Simulation summary

thermal ALD of TiSi2 on Si-terminated C54-TiSi2(111) from Ti(N(CH3)2)3Cp, then Si2Cl6, then H2 (doses: 10 Pa for 2 s then 100 Pa for 10 s then 100 Pa for 10 s, with 5 s purges) was studied in a mean-field microkinetic model on r2SCAN+rVV10//rev-vdW-DF2 (worse than guessing on published processes) (remark: this model missed its lab check; the model has no sink for the precursor's carbon, so any that stays limits growth; saturation is unsure, as dense layers rebuild the surface; no growth of TiSi2, with solid TiN favoured; that may be false, as this functional puts deposition too far uphill), where its net Si GPC at 400 °C equals 0.0054 atoms/nm².
boundary diffusion of Ti along the Σ13 (510)[001] symmetric tilt GB in body-centered cubic Mo was studied in r2SCAN meta-GGA (remark: this method missed its lab check), where its solute segregation energy from the preferred site in bulk molybdenum (negative for binding) equals -0.10 eV.
Within r2SCAN-D4//ωB97X-D3(BJ), the gas-phase dissociative ionization e⁻ + Ti(CH2Ph)Cl3 → Ti(CH2Ph)Cl2 + Cl⁺ + 2 e⁻ (remark: not checked against measurements) is found to have a 0 K thermochemical limit for the reaction of 17.15 eV.
atomic H adsorbed on Al/Ni-terminated NiAl(110) precovered with 3.0 (EtCp) per nm² (1.64 nm² of surface per periodic cell) was studied in optB88-vdW//rev-vdW-DF2 (remark: the same calculation in rev-vdW-DF2 missed its lab check on clean surfaces; the clean surface's cell may differ in width), where its ΔE_ads relative to the clean surface (positive = weaker adsorption) equals -0.04 eV.
Within HSE06-D3(BJ)//r2SCAN+rVV10, the reaction O-Ni(dmamp)* + H2O → O-Ni(OH)* + Hdmamp (co-reactant's ligand exchange; following O-H* + Ni(dmamp)2 → O-Ni(dmamp)* + Hdmamp; the grafted Ni is bonded to one O and one OH of the surface; dmamp = 1-dimethylamino-2-methyl-2-propoxo) on α-cristobalite SiO₂(101) with 4.9 single Si-OH groups per nm² (cell cross-section 1.63 nm² parallel to the surface) (remark: r2SCAN+rVV10 missed its lab check on barriers; a lower path may exist; a spin crossing wasn't calculated; the reference surface isn't in its lowest form; the reference surface relaxed to a lower form) is found to have an energy barrier measured from the adsorbed state of 0.50 eV, an activation energy of the reverse reaction starting from the adsorbed products of 0.20 eV and an overall energy barrier including desorption (largest rise from any state to a later one) of 1.61 eV.
the gas-phase ligand exchange MoH2Cp2 + Al(N(CH3)2)3 → MoH(N(CH3)2)Cp2 + AlH(N(CH3)2)2 was studied in ωB97X-D3(BJ), where its length of the new molybdenum–nitrogen bond in the first reaction product equals 2.06 Å, its Mo–N Mayer bond order in the first product (new bond) equals 0.84, its Mo Hirshfeld charge (first product) equals 0.48 e, its length of the newly formed Al–H bond in the second product equals 1.58 Å, its Mayer bond index for the Al-H bond formed in the second product equals 0.98 and its Hirshfeld charge on Al in the second product equals 0.53 e.
A W_Ge center in rutile germanium dioxide in P4₂/mnm, no. 136 (charge +1, spin 1/2, about D2h symmetry, nucleus: O with 3 Ge at 1.87 to 1.92 Å, 3.46 Å from the atom with the most spin, mean of 4 alike) was studied in PBEsol on HSE06 geometries, where its ¹⁷O Fermi contact term equals -9.10 MHz, its ¹⁷O anisotropic HFCC A_aniso (A∥ = A_iso + 2A_aniso) equals -1.21 MHz, its ¹⁷O CQ equals 7.90 MHz and its net spin within the atom's Voronoi cell equals 0.008 electrons.
an O vacancy near the interface of Al2O3 on GaN(0001) (1.1 Å into the amorphous Al2O3 from interface 2, the N face, (000-1), of GaN against Al2O3, total charge +2, reaction: among the atoms of H in the O vacancy + H on a nearby anion, a step that breaks N-H, Al-H, Al-O, Al-H and Al-O and forms N-Al, Al-H, Al-H and O-H) was studied in r2SCAN meta-GGA (remark: one path at one site in one model; a more direct path may be much lower; not checked against measurements), where its forward activation energy equals 1.19 eV and its reverse reaction barrier equals 1.34 eV.
the aqueous cleavage of the Si-N bond of SiH-NH at a corner of the cage Si4(NH)6, whose other corners bear H (a cluster model of silicon nitride) by water (helped by H3PO4) (3 further explicit waters, etchant at 1 mol/L, associative path) was studied in ωB97M-V/C-PCM//B3LYP-D4 (remark: this method missed its lab check; the change with temperature is unreliable; rough, as its top isn't a saddle; ωB97M-V's Si-N barriers are far below those from measured etch rates), where its per-bond log10 TST rate (rate in s⁻¹) for 1 M etchant at T = 80 °C equals 8.5 and its per-bond log10 TST rate (rate in s⁻¹) for 1 M etchant at T = 160 °C equals 7.5.
Within HSE06 hybrid DFT, the Zn_Al–Zr_Al center in alpha-alumina (charge +1, spin 1/2, about C1 symmetry, nucleus: Al with 6 O at 1.82 to 2.00 Å, 1.86 Å from the atom with the most spin) is found to have an e²qQ/h of ²⁷Al of -2.85 MHz, a ηQ of 0.65, a net spin within the atom's Voronoi cell of -0.008 electrons, a net s-electron spin within the atom's projector augmented-wave sphere of -0.003 electrons, a PAW-sphere p spin population of the atom of -0.005 electrons and an integrated d spin density inside the atomic PAW sphere of -0.001 electrons.
Within LDA on r2SCAN+rVV10 geometries, a zero-bias junction of w-Al₀.₈₆B₀.₁₄N(0001) with N-terminated TaN(111) on both sides (monodomain film with 8 cation planes, chemically ordered with the minority cation in zigzag chains, lattice mismatch taken up by straining the rocksalt TaN) (remark: the same calculation in r2SCAN+rVV10 missed its lab check; an electrode reconstructed; an interface reacted; includes any change in the interface's bonding) is found to have a switching-induced shift of the electron injection barrier (P away from minus toward the electrode) of -0.58 eV.
The reaction O-ZrCl3* + H2O → O-ZrCl2(OH)* + HCl (co-reactant's ligand exchange; following O-H* + ZrCl4 → O-ZrCl3* + HCl; the grafted Zr is bonded to one O and one OH of the surface) on OH-covered a-HfO₂ with 6.7 OH sites per nm² (calculated in a cell of 1.19 square nanometers) was studied in r2SCAN+rVV10 (remark: includes a rearrangement of the surface; one patch of a glass that a learned potential made), where its ΔE_ZPE for reactant adsorption before reaction equals 0.12 eV.
An Ir_W center in tungsten disilicide (WSi₂) in I4/mmm, no. 139 was studied in RPBE on r2SCAN geometries (remark: not checked against measurements; may not be converged with the cell's size), where its defect formation energy of dissolved Ir, chemical potentials fixed by bulk Ir and bulk W equals 1.12 eV.
Within HSE06 ΔSCF on r2SCAN+rVV10 geometries, a Si atom (bonded to 3 H and N) of intact adsorbed SiH3(NiPr2) on bare GaN(10-10) (coverage 1.01 per nm²) (remark: its lab check passed, but had no case like this; at best metastable, as a reacted form is lower) is found to have a Si 2p3/2 core-level binding energy (CLBE, from the surface's pre-adsorption vacuum level, aligned to one measured peak) of 106.71 eV.
Within HISS, interstitial O in amorphous In-Zn oxide (In:Zn = 2:1) (at a site where it rests at charge 0 as a peroxide ion, with O bonded to In at 2.16 Å, In at 2.36 Å, In at 2.43 Å, In at 2.57 Å, and O bonded to In at 2.20 Å, In at 2.31 Å, Fermi level at the conduction band minimum, against ½O2) (remark: a learned potential made the glass; not checked against measurements, and a related check on crystals missed; one site in one model; includes a lasting rearrangement of the glass) is found to have an energy of formation for charge state 0 of 0.85 eV.
Within HSE06 hybrid DFT, a Ga_Ti center in cubic strontium titanate is found to have a displacement of Ga from the lattice site in charge state +1 of 0.18 Å.